With DFT (r2SCAN), we obtain for WTi3O8 (Immm) a net moment of 0.16 μB/atom.